Computed values

Formula  Symmetry  Theory  Result
perovskite YVO3  Pnma  r²SCAN+U  modulus of rigidity (G) 94 GPa; Young's modulus E 243 GPa
I3Br  P-1  r²SCAN+rVV10  K_0 10 GPa